Computed values

bare W(110) slab, surface W atom (bonded to 10 W, and to Cl and Ti of the adsorbate; level with the adsorbate-free surface's top heavy atom; one of 4 alike) beside intact adsorbed TiCl4, surface coverage 0.88 nm⁻² by RPBE ΔSCF on r2SCAN+rVV10 geometries (remark: its lab check passed, but had no case like this; at best metastable, as a reacted form is lower) → W 4f7/2 BE (vs. EF, one-point calibration to experiment) 31.22 eV, ΔEB(W 4f7/2) relative to the substrate line -0.17 eV